Computed values

[r2SCAN] tetragonal PbSrTi2O6 (lead strontium titanium oxide) in P4/mmm, under 2 GPa (remark: doubtful): directionally averaged hole effective mass (harmonic mean) = 1.396 m0